| compound | space group | system | functional | result |
|---|---|---|---|---|
| RbPbSb | Pnma | - | r2SCAN+rVV10 | density 5.97 g cm⁻³; energy above the convex hull of competing phases -37 meV per atom; cohesive energy (E_coh) 2.66 eV atom⁻¹ |
| spinel Lu2MnSe4 | - | - | r2SCAN+rVV10 | density 6.55 g cm⁻³; energy above the convex hull of competing phases 9 meV per atom; cohesive energy (E_coh) 5.10 eV atom⁻¹ |
| B2 ScMg | - | spin-paired calculation | r²SCAN | density 2.47 g cm⁻³; cohesive energy (E_coh) 2.91 eV atom⁻¹; N(EF) 1.15 per eV per atom |
| YThW2N6 | R32, rhombohedral | - | r²SCAN | density 10.52 g cm⁻³; cohesive energy (E_coh) 6.71 eV atom⁻¹; N(EF) 0.15 per eV per atom |
| AlCrVS4 | Imma, orthorhombic | - | r²SCAN | density 3.41 g cm⁻³; cohesive energy (E_coh) 4.58 eV atom⁻¹ |
| RbFe2F6 | I41 | - | r²SCAN | density 3.70 g cm⁻³; cohesive energy (E_coh) 4.40 eV atom⁻¹; N(EF) 0.65 per eV per atom |
| Co2(PO4)(P2O7) | Amm2 | - | r2SCAN+U | density 3.35 g cm⁻³; N(EF) 0.365 per eV per atom |
| BaZn(O2)2 | I-42d, tetragonal | - | r²SCAN | density 4.60 g cm⁻³; energy above the convex hull of competing phases 249 meV per atom; cohesive energy (E_coh) 3.82 eV atom⁻¹ |